First-principles data

silanol-terminated SiO2 (α-cristobalite, (101) face) with 4.9 single ≡Si–OH sites per nm², C atom (in C7H12NOZr; bonded to 3 H and N; one of 2 alike) of the adsorbed product of the step O-Zr(C5H5)(NMe2)2* + H2O → O-Zr(C5H5)(NMe2)(OH)* + HNMe2 (earlier: ZrCp(NMe2)3 binds at O-H and loses NMe2 as HNMe2), surface concentration Γ = 0.61 nm⁻²
functional: PBEsol ΔSCF on r2SCAN+rVV10 geometries
remark: not checked against measurements; the product may have lower forms
ΔEB(C 1s) vs. gas-phase CpZr[N(CH3)2]3 (C bonded to 3 H and N): 0.17 eV

bare (110)-oriented molybdenum surface, C atom (in C2H5S; bonded to 2 H, C and S) of the adsorbed product of the step EtSH → SEt* + H* (EtSH dissociates at a bond to H), surface concentration Γ = 0.89 nm⁻²
functional: r2SCAN ΔSCF on r2SCAN+rVV10 geometries
remark: not checked against measurements; the product may have lower forms
core-level C 1s binding-energy shift (relative to C bonded to 2 H, C and S in gaseous EtSH, after adding the adsorbate-free surface's work function): -1.95 eV
initial-state part of the C 1s shift (relative to C bonded to 2 H, C and S in gaseous EtSH, after adding the adsorbate-free surface's work function): 1.03 eV
final-state (screening) part of the C 1s shift (relative to C bonded to 2 H, C and S in gaseous EtSH, after adding the adsorbate-free surface's work function): -2.98 eV

hydroxylated α-Al2O3(0001) surface with 15.3 bridging OH groups per nm², C atom (bonded to H, O and 2 C; C-O 1.41 Å, C-C 1.52 Å) of intact adsorbed Ti(OiPr)4, surface concentration Γ = 0.73 nm⁻²
functional: HSE06 ΔSCF on r2SCAN+rVV10 geometries
remark: not checked against measurements
core-level C 1s binding-energy shift (relative to C bonded to H, O and 2 C in gaseous Ti(OiPr)4): -0.17 eV

Si(111):H with a single H on every topmost Si atom, C atom (in C9H24HfN3; bonded to 3 H and C; one of 3 alike) of the adsorbed product of the step Si-H* + Hf(NEtMe)4 → Si-Hf(NEtMe)3* + HNEtMe, surface concentration Γ = 0.87 nm⁻²
functional: HSE06 ΔSCF on r2SCAN+rVV10 geometries
remark: not checked against measurements; the product may have lower forms
C 1s CLS (ref.: C bonded to 3 H and 1 C in gaseous Hf(NMeEt)4): -0.32 eV

clean C54-TiSi2(001) slab, C atom (bonded to 2 O and C, and to Si of the surface) of intact adsorbed CF3COOH, surface concentration Γ = 0.64 nm⁻²
functional: RPBE ΔSCF on r2SCAN+rVV10 geometries
remark: not checked against measurements; the thin slab distorts; the surface is metastable, as it has a lower form
C 1s core-electron binding energy shift (ΔCEBE) from C attached to 2 O and another C in an isolated CF3COOH molecule, with the adsorbate-free slab's work function added: -4.78 eV

bare (0001)-oriented ruthenium surface, C atom (in C11H13Hf; bonded to 3 H and Hf, and to 3 Ru of the surface) of reacted HfCp2Me2 (split into C11H13Hf (on Ru) and CH3 (on Ru)), surface concentration Γ = 0.99 nm⁻²
functional: r2SCAN ΔSCF on r2SCAN+rVV10 geometries
remark: not checked against measurements; other products may be lower
core-level C 1s binding-energy shift (relative to C bonded to 3 H and Hf in gaseous HfCp2Me2, after adding the adsorbate-free surface's work function): 1.53 eV
initial-state part of the C 1s shift (relative to C bonded to 3 H and Hf in gaseous HfCp2Me2, after adding the adsorbate-free surface's work function): 4.41 eV
final-state (screening) part of the C 1s shift (relative to C bonded to 3 H and Hf in gaseous HfCp2Me2, after adding the adsorbate-free surface's work function): -2.88 eV

clean (110)-oriented NiAl surface, C atom (in C4F4; bonded to F and 2 C) of reacted hexafluorobutadiene (split into 2 × F (on Al) and C4F4 (on Al and Ni)), surface concentration Γ = 1.08 nm⁻²
functional: PBEsol ΔSCF on r2SCAN+rVV10 geometries
remark: not checked against measurements; other products may be lower
core-level C 1s binding-energy shift (relative to C bonded to 2 C and F in gaseous C4F6, after adding the adsorbate-free surface's work function): -3.16 eV

clean (-111)-oriented monoclinic HfO2 surface, C atom (in C2H5S; bonded to 3 H and C) of reacted EtSH (split into C2H5S (on Hf) and H (on O)), surface concentration Γ = 0.76 nm⁻²
functional: r2SCAN ΔSCF on r2SCAN+rVV10 geometries
remark: not checked against measurements; other products may be lower
C 1s BE shift referenced to C with 3 H and one C as bonded neighbours in ethanethiol vapour: -1.03 eV
initial-state part of the C 1s shift (relative to C bonded to 3 H and C in gaseous EtSH): 0.29 eV
final-state (screening) part of the C 1s shift (relative to C bonded to 3 H and C in gaseous EtSH): -1.32 eV

bare (110)-oriented tungsten surface, C atom (bonded to 3 H and C) of intact adsorbed MeCHO, surface concentration Γ = 0.88 nm⁻²
functional: PBEsol ΔSCF on r2SCAN+rVV10 geometries
remark: not checked against measurements
core-level C 1s binding-energy shift (relative to C bonded to 3 H and C in gaseous MeCHO, after adding the adsorbate-free surface's work function): -1.81 eV

bare amorphous InGaZnO4 substrate, C atom (in C2H6Al; bonded to 3 H and Al) of reacted AlMe3 (split into C2H6Al (on O and Zn) and CH3 (on In)), surface concentration Γ = 0.86 nm⁻²
functional: HSE06 ΔSCF on r2SCAN+rVV10 geometries
remark: not checked against measurements; one small patch, and a learned potential made the glass; other products may be lower
C 1s XPS chemical shift vs. gas-phase Al(CH3)3 (its C bonded to 3 H and Al): -0.33 eV

bare (111)-oriented iridium surface, C atom (in C2H6N; bonded to 3 H and N; one of 2 alike) of reacted Sn(NMe2)4 (split into C6H18N3Sn (on Ir) and C2H6N (on Ir)), surface concentration Γ = 0.98 nm⁻²
functional: PBEsol ΔSCF on r2SCAN+rVV10 geometries
remark: not checked against measurements; other products may be lower
C 1s BE shift vs. C bonded to 3 H and N in Sn(NMe2)4(g) (WF of adsorbate-free surface added): -0.32 eV

hydroxylated (0001) surface of wurtzite ZnO with 5.6 bridging OH groups per nm², C atom (in C2H6Ga; bonded to 3 H and Ga; one of 2 alike) of reacted GaMe3 (split into C2H6Ga (on O) and CH3 (on Zn)), surface concentration Γ = 0.92 nm⁻²
functional: PBEsol ΔSCF on r2SCAN+rVV10 geometries
remark: not checked against measurements; the slab has an unscreened polarization field; other products may be lower
ΔEB(C 1s) relative to gas-phase TMGa (C bound to 3 H and Ga): -2.30 eV

(0001)-oriented β-Si3N4 with surface concentrations of 6.0 × 10¹⁴ NH2/cm² and 6.0 × 10¹⁴ NH/cm², C atom (in C2H7NSi; bonded to 3 H and N; one of 2 alike) of the adsorbed product of the step N-H* + N-SiH(NMe2)2* → (N)2SiH(NMe2)* + HNMe2 (earlier: SiH(NMe2)3 binds at N-H and loses NMe2 as HNMe2), surface concentration Γ = 0.67 nm⁻²
functional: PBEsol ΔSCF on r2SCAN+rVV10 geometries
remark: not checked against measurements; the product may have lower forms
C 1s binding energy shift with respect to C bound to 3 H and one N in gaseous tris(dimethylamino)silane: -1.19 eV